Calculated properties

When Al on In's site next to Ga on In's site in bixbyite In2O3 (space group Ia-3) (charge +1, spin 1/2, on the In site with 6 O at a mean 2.18 Å and the In site with 6 O at a mean 2.19 Å, about C1 symmetry, nucleus: O with 1 Al at 2.05 Å, 1 Ga at 2.06 Å and 2 In at 2.30 to 2.36 Å, 2.53 Å from the atom with the most spin) is calculated with HSE, the Fermi contact hyperfine coupling a_iso of ¹⁷O is -16.8 MHz, the ¹⁷O dipolar hyperfine coupling T (A∥ = a_iso + 2T) is -19.1 MHz, the quadrupolar coupling constant χ of oxygen-17 is 4.01 MHz, the EFG asymmetry parameter η is 0.69, the atomic spin population (Voronoi partitioning) is 0.113 electrons and the s contribution to the site's PAW-sphere spin magnetisation is 0.003 electrons.
We ran HSE on Si replacing Zr adjacent to the O self-interstitial in monoclinic ZrO2 (space group No. 14) (charge -1, spin 1/2, about C1 symmetry, nucleus: O with 3 Zr at 2.09 to 2.15 Å, 2.66 Å from the atom with the most spin) (remark: this charge is never the stable one) and found that its Fermi contact hyperfine coupling a_iso of ¹⁷O is -6.40 MHz, its ¹⁷O dipolar hyperfine coupling T (A∥ = a_iso + 2T) is -2.33 MHz, its quadrupolar coupling constant χ of oxygen-17 is 1.02 MHz, its EFG asymmetry parameter η is 0.64, its atomic spin population (Voronoi partitioning) is 0.013 electrons and its s contribution to the site's PAW-sphere spin magnetisation is 0.001 electrons.
We ran DD-PBE0 on HSE06 geometries on Se on O's site in alpha-Al2O3 (space group R-3c) (charge +1, spin 1/2, about C2 symmetry, nucleus: O with 4 Al at 1.87 to 2.01 Å, 2.68 Å from the atom with the most spin, mean of 2 alike) (remark: this charge is never the stable one) and found that its Fermi contact hyperfine coupling a_iso of ¹⁷O is -12.1 MHz, its ¹⁷O dipolar hyperfine coupling T (A∥ = a_iso + 2T) is -7.07 MHz, its quadrupolar coupling constant χ of oxygen-17 is 2.86 MHz and its atomic spin population (Voronoi partitioning) is 0.041 electrons.
We ran DD-PBE0 on HSE06 geometries on Ta replacing Hf adjacent to an O vacancy in ordered Hf0.5Zr0.5O2 (space group No. 7) (polar orthorhombic phase, Hf and Zr in alternate (001) planes, charge 0, spin 1/2, on the O site with 2 Hf and 2 Zr at a mean 2.19 Å, about C1 symmetry, nucleus: O with 2 Zr at 2.02 to 2.18 Å and 1 Hf at 2.08 Å, 3.5 Å from the atom with the most spin) and found that its Fermi contact hyperfine coupling a_iso of ¹⁷O is -12.1 MHz, its ¹⁷O dipolar hyperfine coupling T (A∥ = a_iso + 2T) is -2.61 MHz, its quadrupolar coupling constant χ of oxygen-17 is 1.68 MHz and its atomic spin population (Voronoi partitioning) is 0.034 electrons.